With DFT (LDA), we obtain for In2Al2P3As (P3m1) a calculated smallest direct gap of 0.795 eV. Calculations on hexagonal MgBaOS (P6_3mc) (fixed BaCdOS cell) with DFT-PBEsol yield a static dielectric constant of 11. With DFT-PBEsol, we obtain for gamma-PbCsI3 (+1% biaxial strain parallel to (001), zero out-of-plane strain) a calculated smallest direct gap of 2.419 eV. Calculations on rhombohedral YInTe2 (R3m) with LAK yield a calculated band gap of 0.3 eV. Calculations on CdSn2As2 (R-3m) (+3% shear strain between [11-20] and [1-100]) with SevenNet-0 (machine-learned potential) yield an energy relative to the unstrained cell of 0.996 meV/atom and a shear stress of 0.455 GPa. Calculations on Ir2Au (Fd-3m) with DFT-r2SCAN yield a volume of 16 Å³ per atom. With mBJ, we obtain for rhombohedral B5P3Sb2 (R3m) (under biaxial strain of +1% in the (0001) plane) a calculated smallest direct gap of 1.449 eV. Calculations on Zr2TiNbN4 (P3m1) with DFT-r2SCAN yield a resistivity from phonons at 300 K (in the basal plane) of 122.5 μΩ cm, a resistivity from phonons at 300 K (along c) of 22.40 μΩ cm, an electron-phonon coupling constant λ of 0.653 and an electrons' mean free path at 300 K of 3.369 nm.